2H-LiNbS2 in P63/mmc, carriers: electrons
functional: a model fitted to full electron-phonon transport (PBEsol, on bands fitted to HSE06's)
maximum n-type power factor (direction-averaged, from a model fitted to full matrix elements): 33 μW/(cm K²)

NaSmSe2 in R-3m
functional: a model fitted to full electron-phonon transport (PBEsol, on bands fitted to HSE06's)
maximum n-type power factor (direction-averaged, from a model fitted to full matrix elements): 9.5 μW/(cm K²)
optimised power factor S²σ for hole doping (directional mean, model calibrated on full matrix elements): 11 μW/(cm K²)

K3Cu3P2 in R-3m, carriers: electrons
functional: a model fitted to full electron-phonon transport (PBEsol, on bands fitted to HSE06's)
maximum n-type power factor (direction-averaged, from a model fitted to full matrix elements): 15 μW/(cm K²)

CsRbSe in P4/nmm
functional: a model fitted to full electron-phonon transport (PBEsol, on bands fitted to HSE06's)
maximum n-type power factor (direction-averaged, from a model fitted to full matrix elements): 2.2 μW/(cm K²)

Ca4CdO5 in I4/m, carriers: electrons
functional: a model fitted to full electron-phonon transport (PBEsol, on bands fitted to HSE06's)
maximum n-type power factor (direction-averaged, from a model fitted to full matrix elements): 3.3 μW/(cm K²)

SrZn2P2 in P-3m1, carriers: both
functional: a model fitted to full electron-phonon transport (PBEsol, on bands fitted to HSE06's)
maximum n-type power factor (direction-averaged, from a model fitted to full matrix elements): 20 μW/(cm K²)

GaSe in P-6m2, carriers: electrons
functional: a model fitted to full electron-phonon transport (PBEsol, on bands fitted to HSE06's)
maximum n-type power factor (direction-averaged, from a model fitted to full matrix elements): 7.3 μW/(cm K²)